| formula | space group | case | theory | remark | result |
|---|---|---|---|---|---|
| Ag$_{2}$BiCl$_{6}$K | R$\bar{3}$, #148 | - | LDA | doubtful: it includes the strain energy of another functional's geometry | ΔH$_{f}$ -1.1 eV per atom |
| Ag$_{2}$AuIn | P4/mmm, #123 | using the Ni$_{2}$AuIn cell parameters | r2SCAN | - | mean nearest-neighbor separation 2.689 Å; mean bond length between the Ag site and its 12 nearest neighbours 2.738 Å |
| Ge$_{2}$Ni$_{2}$RuTi | P4mm, #99 | - | HSE12s | - | computed band gap 0.0 eV |
| Ag$_{2}$Al | Pnma, #62 | - | SG4 | - | average volume per atom 16 Å³ per atom |
| Co$_{2}$Ge$_{4}$Ni$_{2}$Ti$_{3}$Zr | Pm, #6 | pressure: 1.5 GPa | r2SCAN | - | largest Ge–ligand distance in the first coordination shell 2.749 Å; relative volume change -0.870 % |
| C$_{4}$H$_{9}$NO$_{4}$Se | Pc, #7 | pressure: 3 GPa | r2SCAN+D3(BJ) | - | hole effective mass (harmonic mean over directions) 1.521 m_0 |
| Fe$_{2}$Ge$_{2}$Mg$_{2}$N | C2/m, #12 | (010) biaxial strain, ε = +1% | r2SCAN | - | largest N–ligand distance in the first coordination shell 1.723 Å; lattice strain perpendicular to the (010) planes -1.394 % |
| Mg$_{2}$N$_{4}$SiSn | I$\bar{4}$, #82 | - | MACE-MPA-0+D3(BJ) (machine-learned potential) | - | ΔH$_{f}$ -0.9 eV per atom |
| Ag$_{2}$Al$_{3}$Sr | P6/mmm, #191 | - | PBEsol | - | mean density of states in a window of roughly ±0.2 eV centred on E$_{F}$ 0.269 states/eV per atom; VRH shear modulus G 48.99 GPa; Hill-averaged Young's modulus 121.1 GPa; elastic constant C$_{11}$ 130.4 GPa; elastic constant C$_{12}$ 40.92 GPa; elastic constant C$_{13}$ 46.98 GPa |
| PbSn$_{2}$Te$_{4}$Zn | P2/m, #10 | - | HSE06 | - | computed band gap 0.0 eV |
| NbWSn2Te8 | Pmm2 | - | vdW-DF-cx | - | computed band gap 0.0 eV |
| AlMg$_{2}$ | Cmcm, #63 | - | EAM (force field) | - | θ$_{D}$ from the mean sound velocity 415.6 K |
| Fe$_{2}$PdPtTe$_{8}$ | C2/m, #12 | (001) biaxial strain, ε = -1% | r2SCAN | doubtful: the run may have ended in a false, metastable or unconverged electronic or spin state | net magnetic moment μ 0.2 μB per atom |
| NbO$_{8}$TaTi$_{2}$ | Pnc2, #30 | pressure: 12 GPa | MACE-MPA-0 (machine-learned potential) | - | average volume per atom 11 Å³ per atom |
| O$_{6}$Sc$_{2}$SnZn | R3, #146 | - | SevenNet-l3i5 (machine-learned potential) | without LO-TO splitting | highest-frequency Γ mode without LO–TO splitting 613 cm-1 |
| thiourea (CH$_{4}$N$_{2}$S) | P2$_{1}$/c, #14 | - | rVV10 | - | electron effective mass 0.73 m_0 |